Calculations on trigonal K₃TlBe₂F₈ [P-3m1] with r2SCAN meta-GGA yield a hole effective mass in the ab plane of 12 m_e. Calculations on trigonal Ni₂PtAl₃ [P-3m1] with r2SCAN meta-GGA yield an average QTAIM charge of Ni of -1.38 e, an average QTAIM charge of Pt of -3.19 e and an average QTAIM charge of Al of 1.98 e.